Relaxed structures from a DFT study of interstitial Zn at the Ga core of the 30° Shockley partial in GaP (F-43m)

They can include metastable forms and reference structures, such as a clean host or a free molecule. Learned potentials proposed many of the starting structures, and made any amorphous part.

The defect in the dipole's cell (Ga288P288Zn, charge +2), relaxed in r2SCAN:
577
Lattice="20.6184 -18.908 0.9328 19.5518 18.908 -0.8187 0 0 15.4207" pbc="T T T"
P 12.015 9.042 -0.338
Ga 27.618 9.831 -0.269
P 16.531 5.896 -0.17
Ga 25.432 6.681 -0.188
P 18.737 9.034 -0.153
P 25.408 9.034 -0.195
Ga 14.259 9.818 -0.221
P 14.285 12.188 -0.198
P 21.067 2.743 -0.058
Ga 16.594 3.54 -0.104
Ga 23.277 3.534 -0.081
P 23.22 5.89 -0.137
Ga 18.76 6.675 -0.138
Ga 20.963 9.817 -0.146
P 20.967 12.176 -0.114
Ga 16.528 12.966 -0.123
Ga 23.188 12.961 -0.141
P 23.211 15.32 -0.07
P 16.591 15.33 -0.039
Ga 18.836 16.132 -0.015
P 12.47 -0.443 0.146
P 18.969 -0.399 0.072
Ga 14.625 0.396 0.059
Ga 21.183 0.386 0.057
Ga 19.102 -2.755 0.18
Ga 12.493 -2.807 0.282
Ga 25.822 -2.764 0.25
P 28.173 -6.671 0.397
P 30.445 -3.439 0.41
Ga 10.315 -6.056 0.455
Ga 30.412 -5.841 0.489
P 10.346 -3.743 0.461
P 8.069 -6.738 0.576
Ga 5.863 -2.788 0.691
Ga 32.742 -2.743 0.821
P 5.907 -0.412 0.826
Ga 3.76 0.425 0.93
P 39.642 -0.406 1.065
Ga 37.443 0.399 1.128
P 33.063 -0.425 1.249
P 4.06 2.773 1.158
Ga 6.331 3.541 1.224
P 6.385 5.903 1.324
Ga 33.191 3.649 1.44
P 33.219 5.984 1.477
Ga 8.64 6.656 1.506
P 9.213 -0.602 1.62
Zn 31.034 0.616 1.619
P 10.985 2.695 1.63
P 30.999 2.919 1.643
Ga 28.753 6.74 1.63
P 28.744 9.08 1.641
Ga 10.893 9.848 1.565
Ga 13.212 3.528 1.738
P 13.16 5.89 1.664
P 26.556 5.909 1.731
Ga 15.398 6.674 1.743
P 15.385 9.037 1.72
Ga 24.295 9.817 1.741
P 17.72 2.747 1.846
Ga 26.595 3.554 1.78
P 19.88 5.89 1.797
Ga 22.1 6.676 1.788
P 22.076 9.032 1.777
Ga 17.62 9.817 1.773
P 17.638 12.18 1.805
P 24.293 12.172 1.769
Ga 19.868 12.968 1.824
P 24.399 2.747 1.85
Ga 19.94 3.533 1.856
P 19.92 15.329 1.903
Ga 22.147 16.13 1.886
P 15.649 -0.4 2.039
P 22.325 -0.404 1.989
P 29.001 -0.379 1.976
Ga 11.304 0.373 2
Ga 17.858 0.393 1.997
Ga 24.531 0.391 1.965
P 18.016 -16.14 2.12
Ga 20.244 -15.34 2.09
P 20.235 -3.542 2.116
Ga 15.777 -2.757 2.139
Ga 22.457 -2.762 2.121
P 20.3 -12.981 2.167
Ga 15.884 -12.159 2.223
Ga 22.533 -12.196 2.179
P 15.876 -9.811 2.248
P 22.552 -9.834 2.208
Ga 18.098 -9.034 2.207
P 18.071 -6.679 2.193
P 24.78 -6.692 2.228
Ga 20.294 -5.899 2.179
P 13.573 -3.56 2.227
P 26.981 -3.541 2.211
Ga 24.788 -9.056 2.253
Ga 13.613 -5.917 2.267
Ga 27.015 -5.907 2.298
Ga 9.19 -2.889 2.312
Ga 29.209 -2.715 2.262
P 29.279 -9.869 2.399
Ga 11.419 -9.066 2.375
P 11.405 -6.721 2.403
P 31.533 -6.674 2.451
Ga 6.954 -5.956 2.514
P 6.973 -3.607 2.566
Ga 7.213 0.39 2.634
Ga 33.788 -5.935 2.661
P 33.847 -3.569 2.746
Ga 36.11 -2.782 2.834
P 2.737 -0.409 2.863
Ga 0.544 0.405 2.919
P 36.353 -0.419 3.058
Ga 34.186 0.419 3.128
P 7.499 2.708 3.139
P 34.269 2.786 3.323
Ga 32.101 6.736 3.423
Ga 9.779 3.441 3.484
Ga 29.859 3.686 3.531
P 9.774 5.831 3.465
P 12.015 9.037 3.518
P 29.865 6.011 3.554
Ga 12.012 6.656 3.567
Ga 14.259 9.814 3.639
Ga 27.625 9.848 3.58
P 14.348 2.741 3.708
P 27.709 2.783 3.713
P 16.525 5.889 3.687
P 23.222 5.896 3.714
Ga 18.757 6.672 3.718
Ga 25.433 6.692 3.661
P 18.739 9.033 3.703
P 25.413 9.046 3.657
Ga 20.966 9.819 3.709
P 14.284 12.183 3.664
P 20.979 12.181 3.74
Ga 16.526 12.961 3.735
Ga 23.204 12.971 3.714
Ga 27.818 0.425 3.823
P 21.067 2.745 3.792
Ga 16.584 3.529 3.754
Ga 23.274 3.54 3.767
P 16.584 15.325 3.822
P 23.257 15.335 3.783
Ga 18.825 16.126 3.845
P 18.998 -0.402 3.917
P 25.636 -0.401 3.922
Ga 14.473 0.391 3.937
Ga 21.198 0.39 3.898
P 21.337 -16.137 4.012
Ga 23.577 -15.34 4.026
Ga 19.112 -2.759 4.033
P 12.231 -0.418 4.044
Ga 16.934 -15.329 4.068
P 16.972 -12.97 4.135
P 23.642 -12.981 4.11
Ga 19.197 -12.185 4.103
P 19.204 -9.826 4.132
Ga 21.433 -9.045 4.132
P 21.414 -6.685 4.115
Ga 16.955 -5.903 4.121
Ga 23.646 -5.909 4.14
P 16.901 -3.547 4.063
P 23.592 -3.547 4.071
Ga 12.44 -2.77 4.142
Ga 25.821 -2.76 4.101
Ga 25.885 -12.205 4.175
P 25.914 -9.837 4.194
Ga 14.762 -9.043 4.187
P 14.739 -6.692 4.18
P 12.547 -9.836 4.271
Ga 28.158 -9.06 4.301
P 28.166 -6.679 4.253
Ga 10.26 -5.896 4.319
Ga 30.407 -5.867 4.346
P 10.222 -3.508 4.331
P 30.424 -3.473 4.256
P 8.06 -6.711 4.429
Ga 5.936 -2.789 4.541
P 6.187 -0.423 4.638
Ga 32.697 -2.774 4.654
Ga 3.941 0.397 4.755
P 39.601 -0.413 4.938
P 32.958 -0.402 4.996
Ga 37.419 0.407 5.002
P 4.09 2.759 5.005
Ga 6.349 3.529 5.065
P 6.394 5.895 5.169
Ga 33.22 3.636 5.273
P 33.208 5.972 5.334
Ga 30.961 0.647 5.361
P 30.987 2.928 5.45
Ga 8.644 6.654 5.355
Ga 10.894 9.845 5.421
P 10.943 2.671 5.511
P 13.149 5.873 5.524
Ga 28.738 6.761 5.485
P 28.738 9.096 5.496
Ga 13.193 3.504 5.604
Ga 26.572 3.57 5.625
P 26.545 5.922 5.585
Ga 15.391 6.664 5.6
Ga 22.101 6.674 5.642
P 15.383 9.029 5.576
P 22.076 9.03 5.633
Ga 17.62 9.812 5.628
Ga 24.294 9.813 5.596
P 24.288 12.166 5.63
P 17.725 2.747 5.698
P 24.382 2.752 5.702
Ga 19.943 3.532 5.709
P 19.882 5.889 5.652
P 17.64 12.175 5.658
Ga 19.872 12.966 5.676
Ga 22.155 16.135 5.728
P 15.67 -0.405 5.836
P 22.292 -0.407 5.847
P 28.971 -0.391 5.798
Ga 17.872 0.392 5.819
Ga 24.484 0.395 5.814
P 19.927 15.328 5.751
P 18.012 -16.135 5.981
Ga 20.24 -15.335 5.951
P 20.298 -12.977 6.024
Ga 22.53 -12.189 6.036
Ga 20.289 -5.904 6.037
P 13.576 -3.564 6.049
P 20.229 -3.546 5.975
Ga 15.78 -2.761 5.978
Ga 22.448 -2.764 5.976
Ga 11.177 0.364 6.05
Ga 15.879 -12.168 6.077
P 15.871 -9.817 6.108
P 22.551 -9.828 6.064
Ga 24.788 -9.052 6.11
Ga 18.094 -9.039 6.065
P 18.066 -6.683 6.053
P 24.782 -6.687 6.084
Ga 13.618 -5.92 6.107
P 26.984 -3.532 6.067
Ga 29.228 -2.751 6.123
Ga 11.418 -9.067 6.196
P 11.407 -6.723 6.194
Ga 27.019 -5.905 6.155
P 29.28 -9.872 6.252
P 31.531 -6.679 6.309
Ga 6.95 -5.969 6.384
Ga 9.159 -2.886 6.381
Ga 33.781 -5.923 6.512
P 6.951 -3.623 6.461
P 33.826 -3.548 6.595
Ga 36.093 -2.778 6.683
P 2.767 -0.402 6.658
Ga 0.568 0.405 6.733
Ga 7.085 0.408 6.689
P 36.259 -0.407 6.893
Ga 34.071 0.437 6.99
P 7.463 2.737 7.016
P 9.158 -0.596 7.068
P 34.246 2.792 7.184
P 9.766 5.844 7.324
Ga 32.091 6.747 7.28
Ga 9.757 3.461 7.353
Ga 29.836 3.67 7.389
P 29.86 6 7.388
Ga 12.01 6.66 7.424
P 12.015 9.039 7.374
Ga 27.617 9.834 7.442
P 27.683 2.787 7.548
P 16.532 5.894 7.542
Ga 25.426 6.688 7.521
P 25.407 9.038 7.516
Ga 14.259 9.82 7.49
P 14.283 12.192 7.512
P 14.372 2.74 7.562
Ga 16.596 3.538 7.607
Ga 23.269 3.537 7.627
P 23.216 5.892 7.573
Ga 18.762 6.673 7.573
P 18.739 9.032 7.558
Ga 20.965 9.815 7.565
P 20.97 12.174 7.597
Ga 16.529 12.966 7.585
Ga 23.19 12.959 7.571
P 23.214 15.318 7.642
P 25.603 -0.405 7.745
Ga 27.77 0.437 7.656
P 21.061 2.743 7.651
P 16.588 15.331 7.665
Ga 18.834 16.133 7.692
P 18.963 -0.4 7.78
Ga 14.627 0.396 7.77
Ga 21.173 0.386 7.762
P 21.345 -16.138 7.861
Ga 16.923 -15.333 7.924
Ga 23.586 -15.343 7.871
P 23.586 -3.55 7.923
P 16.884 -3.542 7.92
Ga 19.1 -2.757 7.89
P 12.472 -0.442 7.857
P 16.965 -12.975 7.991
P 23.645 -12.983 7.958
Ga 19.192 -12.189 7.96
Ga 25.891 -12.214 8.024
P 19.203 -9.83 7.988
P 25.916 -9.844 8.048
Ga 14.751 -9.039 8.043
Ga 21.431 -9.048 7.989
P 14.724 -6.685 8.037
P 21.413 -6.689 7.97
Ga 16.944 -5.9 7.978
Ga 23.643 -5.911 7.996
Ga 12.494 -2.807 7.994
Ga 25.81 -2.761 7.954
P 12.527 -9.812 8.126
P 28.165 -6.681 8.109
P 30.427 -3.474 8.12
Ga 28.158 -9.064 8.155
Ga 10.315 -6.056 8.167
Ga 30.406 -5.87 8.203
P 10.347 -3.743 8.172
P 8.069 -6.735 8.287
Ga 5.865 -2.789 8.403
Ga 32.697 -2.74 8.52
P 5.911 -0.413 8.538
Ga 3.766 0.425 8.642
P 39.62 -0.404 8.767
Ga 37.414 0.402 8.822
P 32.903 -0.376 8.884
P 4.062 2.772 8.87
Ga 6.333 3.54 8.935
P 6.386 5.903 9.036
Ga 33.177 3.626 9.137
P 33.202 5.965 9.185
Ga 8.64 6.655 9.218
P 9.216 -0.602 9.332
P 10.986 2.695 9.341
P 30.946 2.933 9.281
Ga 28.747 6.743 9.339
Ga 10.894 9.845 9.278
Ga 13.213 3.528 9.45
P 13.161 5.89 9.376
P 26.549 5.917 9.442
P 15.385 9.038 9.429
P 28.742 9.083 9.353
Ga 26.58 3.565 9.489
P 19.881 5.889 9.51
Ga 15.399 6.674 9.453
Ga 22.101 6.675 9.502
P 22.077 9.031 9.49
Ga 17.621 9.817 9.482
Ga 24.295 9.816 9.455
P 17.638 12.18 9.512
P 24.294 12.171 9.482
Ga 19.869 12.968 9.533
P 28.857 -0.408 9.563
Ga 30.917 0.638 9.594
P 17.722 2.746 9.559
P 24.389 2.75 9.56
Ga 19.942 3.532 9.57
P 19.92 15.33 9.609
Ga 22.147 16.13 9.594
P 22.304 -0.408 9.698
Ga 11.306 0.373 9.711
Ga 17.86 0.392 9.71
Ga 24.5 0.393 9.668
P 18.009 -16.141 9.83
Ga 20.24 -15.342 9.801
P 20.23 -3.546 9.826
Ga 15.778 -2.758 9.85
Ga 22.45 -2.764 9.831
P 15.651 -0.4 9.751
P 20.296 -12.983 9.878
Ga 15.872 -12.171 9.932
Ga 22.53 -12.198 9.89
P 22.549 -9.836 9.919
Ga 18.092 -9.041 9.917
P 18.066 -6.684 9.903
P 24.775 -6.694 9.939
Ga 20.29 -5.904 9.89
P 13.573 -3.56 9.938
P 26.964 -3.544 9.92
P 15.868 -9.82 9.958
Ga 24.786 -9.059 9.964
Ga 13.613 -5.918 9.979
Ga 27.011 -5.912 10.009
Ga 9.191 -2.889 10.024
Ga 29.192 -2.739 9.96
P 29.279 -9.87 10.11
Ga 11.418 -9.068 10.087
P 11.405 -6.722 10.115
P 31.534 -6.678 10.164
Ga 6.955 -5.956 10.227
P 6.974 -3.607 10.277
Ga 7.216 0.39 10.346
Ga 33.785 -5.92 10.364
P 33.835 -3.546 10.444
Ga 36.106 -2.784 10.535
P 2.733 -0.408 10.568
Ga 0.539 0.406 10.618
P 36.313 -0.419 10.741
Ga 34.131 0.388 10.826
P 7.5 2.708 10.85
P 34.239 2.765 11.029
Ga 32.101 6.727 11.138
Ga 9.78 3.441 11.195
Ga 29.851 3.689 11.239
P 9.774 5.832 11.176
P 12.015 9.039 11.231
P 29.864 6.009 11.26
Ga 12.012 6.657 11.279
Ga 14.258 9.818 11.345
Ga 27.625 9.846 11.294
P 14.349 2.741 11.419
P 27.702 2.776 11.409
P 16.526 5.889 11.397
P 23.224 5.894 11.429
Ga 18.757 6.673 11.43
Ga 25.435 6.689 11.379
P 18.738 9.034 11.413
P 25.414 9.043 11.372
Ga 20.966 9.82 11.42
P 14.282 12.189 11.366
Ga 16.526 12.962 11.442
Ga 23.203 12.972 11.425
Ga 27.771 0.414 11.49
P 21.072 2.744 11.508
Ga 16.585 3.529 11.466
Ga 23.279 3.538 11.486
P 20.978 12.182 11.45
P 16.583 15.325 11.524
P 23.255 15.336 11.493
Ga 18.823 16.128 11.549
P 19 -0.403 11.633
P 25.603 -0.409 11.623
Ga 14.475 0.391 11.649
Ga 21.202 0.389 11.619
P 21.335 -16.137 11.721
Ga 23.576 -15.34 11.735
Ga 19.112 -2.76 11.746
Ga 16.911 -15.338 11.773
P 16.961 -12.979 11.844
P 23.642 -12.98 11.82
Ga 19.189 -12.191 11.813
P 19.199 -9.831 11.842
Ga 21.429 -9.049 11.843
P 21.411 -6.689 11.826
Ga 16.954 -5.905 11.833
P 23.586 -3.551 11.781
P 16.9 -3.549 11.774
Ga 25.812 -2.764 11.816
P 12.232 -0.418 11.755
Ga 25.886 -12.203 11.885
P 25.915 -9.835 11.904
Ga 14.761 -9.047 11.899
P 14.738 -6.696 11.89
Ga 23.642 -5.912 11.852
Ga 12.441 -2.77 11.853
P 12.546 -9.843 11.982
Ga 28.159 -9.056 12.011
P 28.169 -6.673 11.962
Ga 10.26 -5.897 12.03
P 10.222 -3.508 12.042
P 30.43 -3.455 11.959
Ga 31 0.634 12.018
P 8.06 -6.713 12.142
Ga 30.409 -5.856 12.052
Ga 5.935 -2.789 12.252
P 6.183 -0.422 12.347
Ga 32.714 -2.752 12.377
Ga 3.937 0.397 12.463
P 39.594 -0.41 12.631
Ga 37.41 0.409 12.688
P 4.09 2.759 12.714
P 32.994 -0.397 12.802
Ga 6.349 3.529 12.775
P 6.395 5.897 12.879
Ga 33.2 3.604 12.995
P 33.203 5.949 13.047
P 30.979 2.845 13.15
Ga 8.645 6.657 13.065
Ga 10.894 9.853 13.131
P 10.943 2.671 13.221
P 13.149 5.873 13.235
Ga 28.742 6.752 13.198
P 28.741 9.089 13.206
Ga 13.192 3.504 13.314
P 26.553 5.906 13.3
Ga 15.391 6.666 13.309
P 15.381 9.032 13.284
P 22.075 9.03 13.344
Ga 17.618 9.815 13.337
Ga 24.293 9.813 13.309
P 24.287 12.166 13.341
P 29.022 -0.355 13.419
P 17.726 2.747 13.41
P 24.399 2.748 13.42
Ga 19.945 3.532 13.422
Ga 26.598 3.549 13.351
P 19.882 5.889 13.363
Ga 22.102 6.674 13.355
P 17.638 12.178 13.368
Ga 19.869 12.968 13.385
Ga 22.151 16.137 13.437
P 15.671 -0.405 13.548
Ga 17.874 0.392 13.533
Ga 24.507 0.393 13.543
P 19.923 15.331 13.459
P 22.309 -0.407 13.567
P 18 -16.135 13.685
Ga 20.232 -15.336 13.656
P 20.295 -12.977 13.732
Ga 22.528 -12.188 13.746
Ga 20.289 -5.905 13.748
P 20.23 -3.546 13.687
Ga 15.78 -2.762 13.689
Ga 22.451 -2.764 13.691
Ga 15.871 -12.179 13.789
P 15.868 -9.825 13.819
P 22.552 -9.827 13.773
Ga 18.091 -9.043 13.776
Ga 24.79 -9.049 13.82
P 18.065 -6.685 13.764
P 24.786 -6.682 13.794
Ga 13.618 -5.921 13.818
P 13.576 -3.565 13.759
P 26.994 -3.519 13.776
Ga 29.236 -2.716 13.824
Ga 11.175 0.364 13.76
Ga 11.419 -9.07 13.907
P 11.408 -6.726 13.904
Ga 27.025 -5.894 13.865
P 29.281 -9.868 13.962
P 31.532 -6.668 14.018
Ga 6.949 -5.969 14.095
Ga 9.157 -2.886 14.091
Ga 33.787 -5.925 14.22
P 6.949 -3.623 14.171
P 33.841 -3.556 14.305
Ga 36.106 -2.782 14.394
P 2.761 -0.4 14.364
Ga 0.56 0.406 14.435
Ga 7.082 0.409 14.398
P 36.328 -0.417 14.605
Ga 30.97 0.687 14.589
P 7.462 2.737 14.726
P 9.155 -0.596 14.776
Ga 34.161 0.412 14.772
P 34.246 2.784 14.908
P 9.766 5.845 15.033
Ga 32.101 6.748 14.992
Ga 9.756 3.462 15.063
P 29.874 5.997 15.097
Ga 12.009 6.662 15.133
Ga 29.874 3.669 15.169
P 14.371 2.741 15.272
P 27.721 2.761 15.276
Ga 27.852 0.398 15.433
P 25.655 -0.407 15.469
P 21.341 -16.137 15.566
Ga 16.918 -15.334 15.637
Ga 23.583 -15.342 15.578
P 16.886 -3.541 15.631
P 23.595 -3.548 15.634
P 16.967 -12.975 15.702
P 23.646 -12.982 15.666
Ga 19.193 -12.188 15.67
Ga 25.892 -12.211 15.734
P 19.205 -9.829 15.698
Ga 21.433 -9.047 15.699
P 14.726 -6.684 15.747
P 21.417 -6.687 15.681
Ga 16.945 -5.899 15.689
Ga 23.647 -5.909 15.706
P 12.531 -9.811 15.835
P 25.919 -9.84 15.757
Ga 14.754 -9.038 15.754
Ga 28.161 -9.056 15.865
